Sr2Au4In3Al [No. 115] / r²SCAN / electrons per atom (filled shells, Au 5d): 9.6 / band centre from the Fermi level (filled shells, Au 5d): -4.91 eV / electrons per atom (filled shells, In 5s): 1.4 / band centre from the Fermi level (filled shells, In 5s): -5.66 eV / electrons per atom (filled shells, In 5p): 2.5 / band centre from the Fermi level (filled shells, In 5p): -2.79 eV
Nb14WPd [No. 65] / r²SCAN / bulk modulus: 186 GPa